Simulation summary

When a rutile-type TiO2–ZrO2 superlattice with (101) interfaces (layers alternately 3 and 1 cation planes thick, stress-free, space group P21/c, axes in the ideal rutile setting, mechanically clamped single-domain response at 0 K) is calculated with r2SCAN+rVV10 with PBEsol's Born charges and ε∞ (remark: this method missed its lab check; the rutile cell can't hold a distortion that may lower it; undoped rutile TiO2 comes out much too soft), the average static permittivity ⟨ε_s⟩ is 223, the out-of-plane static dielectric constant is 132, the a-axis static dielectric constant is 160, the static dielectric constant along b is 311 and the ε_c(0) is 197.
When polar orthorhombic (Pca21) HfO2 with Gd on 12.5% of the cation sites and compensating vacancies on 3.12% of the O sites ((111) film at +2% biaxial strain, one quasi-random Hf28Gd4O62 cell, uniform polarization reversal with oxygen crossing the cation planes, through Pbcm) is calculated with PBEsol (remark: the same calculation in r2SCAN+rVV10 missed its lab check; real films switch at far lower fields), the forward-switching intrinsic E_c, from the steepest gradient of the energy–polarization path is 22.0 MV/cm and the intrinsic switching field from the maximum slope of the energy path, backward is 30.0 MV/cm.
We ran r2SCAN+rVV10 on (001)-oriented polar orthorhombic ZrO2 (space group Pca2_1) between short-circuited titanium-terminated TiN(111) electrodes (8 cation planes thick, rock-salt TiN strained to fit the film, abrupt single-domain model, polarization counted from cubic fluorite, with 1/2 H added for each outermost cation at its top interface, polarized away from the top interface, at the interface that the polarization points away from) (remark: not checked against measurements) and found that its d(outermost film cations–first electrode plane) is 2.78 angstrom, its buckling of the first electrode layer is 0.16 angstrom, its QTAIM charge per unit area on the closer half of the electrode is 7.87 e/nm², its mean QTAIM charge of the outermost H atoms in the film is -0.75 e, its mean QTAIM charge of the outermost O atoms in the film is -1.41 e and its maximum protrusion of film hydrogen beyond the film's outermost cations is 1.76 angstrom.
When the gas-phase dissociative electron attachment e⁻ + Si(OMe)3(Me-amd) → Si(OMe)3 + Me-amd⁻ (Me-amd: N,N'-dimethylacetamidinato) is calculated with PBE0-D3(BJ)//ωB97X-D3(BJ) (remark: not checked against measurements), the thermodynamic threshold (T = 0 K) is 2.62 eV.
We ran transition-state theory on ωB97M-V//r2SCAN+rVV10 on the etch step CH3F(g) → CH3 (on 1 O) + F (on 1 Hf), with the surface's O-Hf formed, and Hf-O parted (CH3F breaking its C-F bond) on uncovered amorphous HfO2 surface (lateral cell area of 1.19 nm²) (remark: not checked against measurements; one patch of a glass that a learned potential made) and found that its base-10 logarithm of the forward rate per unoccupied site in s⁻¹, from the gas at 1 Torr, 250 °C is 0.8, its base-10 logarithm of the forward rate per unoccupied site in s⁻¹, from the gas at 1 Torr, 600 °C is 1.3, its log10 of the rate constant (s⁻¹) from the adsorbed state at 25 °C is -6.1, its log10 of the rate constant (s⁻¹) from the adsorbed state at 250 °C is 1.7 and its log10 of the rate constant (s⁻¹) from the adsorbed state at 600 °C is 6.0.
When the ligand transfer F* + BCl3 → Cl* + BFCl2, which hands Cl to the added Zn atom (originally bonded to 5 F) on ZnF2(110) with an extra ZnF2 formula unit (lateral cell area of 1.65 nm²) is calculated with r2SCAN+rVV10 (remark: the product has a lower form), the zero-point contribution to the reaction energy with reactants and products both at infinite separation is 0.01 eV.
We ran r2SCAN+rVV10 on the reaction B-O + CH3OH → B-OCH3 + H-O of one molecule with one B-O bond in borophosphosilicate glass with three B and two P to 14 Si (modelled as Si28B6P4O75) (at one 1.35 Å bond picked for a low product, with the attacked B bonded to 3 O, and the leaving O to 1 B and 1 Si at an angle of 155° to the bond, in the product) (remark: the glass is a bond-switching model; other bonds change too) and found that its B(attacked)–O(leaving) distance is 3.41 angstrom, its distance between the attacked B and the O of the molecule is 1.34 angstrom, its distance d(O–H) between the molecule's O and the H being transferred is 3.49 angstrom and its separation between the departing oxygen and the hydrogen being transferred is 0.99 angstrom.
We ran PBEsol on HSE06 geometries on a Co_Si center in zinc-blende SiGe (an ordered alloy, charge 0, spin 1/2, about C3v symmetry, nucleus: Ge with 1 Co at 2.35 Å and 3 Si at 2.40 Å, 2.35 Å from the atom with the most spin) (remark: another electronic state than HSE06's; may be spin-contaminated) and found that its Voronoi atomic spin population ρ is 0.100 electrons.
When the Zr_Si–V_O center in α-quartz silica (P3_221) (most favourable atomic arrangement for each defect charge) is calculated with HSE06 (remark: not checked against measurements), the acceptor level (0/-1) above E_v is 6.74 eV, the pressure coefficient of the energy separation from the VBM up to the (0/-1) level is 8 meV/GPa and the linear pressure coefficient of E_CBM − ε(0/-1) is 97 meV/GPa.
When a van der Waals bilayer of WSSe in AbA BcB registry with the Se sides of its two Se-W-S layers facing each other (under +2% biaxial strain, stacking listed bottom to top, anions in uppercase) is calculated with HSE06 on r2SCAN+rVV10 geometries (remark: not checked against measurements), the valence-band splitting Δ_v(K) between the two highest bands is 48 meV and the atom-averaged electrostatic potential of the upper layer minus that of the lower layer is -39.2 mV.
When HF2⁻ attack on a Sn(OH)-OSnOH cluster representing SnO with Sn–O bond rupture in aqueous medium (explicit solvation by 3 further H2O, 1 mol dm⁻³ etchant, mechanism in which the metal first coordinates the new ligand) is calculated with ωB97M-V/C-PCM//B3LYP-D4 (remark: this method missed its lab check; no saddle was found, so a constrained structure stands in for it; includes the metal's uptake of water; the metal may hold too few waters; forms with a further bridge, which can be much lower, were left out), the ΔG(TS3, Sn–O cleavage) vs. separated reactants at 25 °C is -98.1 kJ/mol.
We ran HSE06-D3(BJ)//r2SCAN+rVV10 on the reaction NH3(g) → NH2* + H* (dissociative adsorption) at the two atoms of the upper terrace's last dimer (bare Si and bare Si) on bare Si(001)-(2×1) surface with rebonded SB steps (4.73 nm² slab cell) (remark: r2SCAN+rVV10 missed its lab check on barriers; the steps were kept buckled, though a level form with spins is lower in some methods) and found that its surface reaction barrier from the adsorbed reactant, E_act is 1.16 eV, its ΔE_TS with reactants at infinite separation as reference is -0.47 eV and its reverse activation energy is 1.69 eV.
We ran HSE06 on r2SCAN geometries on a Zn atom (neighbours O at 1.89, 1.94 and 2.07 Å; H at 1.66 Å; nearest metal Zn at 2.73 Å; 1.66 Å from the defect) at an O vacancy holding one H (charge +1; as H on metal; the missing O was bonded to 4 Zn; nearest metals Zn at 1.9 Å, Zn at 2.0 Å, Zn at 2.0 Å, Zn at 2.4 Å and Zn at 3.1 Å) in gallium zinc oxide (amorphous, 1 Ga per 5 Zn) (remark: such values missed their lab check; a learned potential made the glass) and found that its zinc-67 quadrupolar coupling C_Q is 22.2 MHz and its EFG tensor asymmetry is 0.87.
When NaCl-type ZnO with 25% Li and 25% Al substitution on the cation sublattice (zero external stress, random alloy modelled by one Zn24Li12Al12O48 SQS) is calculated with HSE06 on r2SCAN+rVV10 geometries (remark: the same calculation in r2SCAN+rVV10 missed its lab check), the energy relative to the wurtzite phase is 47.6 meV per formula unit.
We ran PBE0-D3(BJ) on r2SCAN+rVV10 geometries on the reaction Si-N + H2S → Si-SH + H-N of one molecule with one Si-N bond in Si40O40N18C10H14 model of amorphous SiOCN with 11 at.% hydrogen (one typical site, r(Si–N) = 1.74 Å, CN of attacked Si = 2 O + 2 N, CN of leaving N = 3 Si, θ(Si–N–Si) = 107°, 124° from the reacting bond) (remark: barely checked against measurements; the glass is a bond-switching model; probably about 0.2 eV too low, to judge by coupled cluster on molecules) and found that its relative TS energy ΔE_TS (w.r.t. the gas-phase reactant and guest-free glass) is 2.00 eV and its barrier height from the molecule's lowest-energy configuration adjacent to the bond is 2.66 eV.
When Ag migration by the interstitial mechanism in BN (F-43m) (path: the lowest for long-range travel, charge +1) is calculated with r²SCAN (remark: not checked against measurements), the lowest eigenvalue of the saddle-point elastic dipole tensor relative to the orientation-averaged ground state (positive for lattice expansion) is -25.5 eV, the ΔP_2 (ΔP_1 ≤ ΔP_2 ≤ ΔP_3), principal values of the saddle-point elastic dipole minus the orientation-averaged ground-state dipole, positive = expansive is 5.5 eV and the largest eigenvalue of ΔP_ij = P_ij(saddle) − ⟨P_ij(ground state)⟩ averaged over orientations (positive for lattice expansion) is 36.7 eV.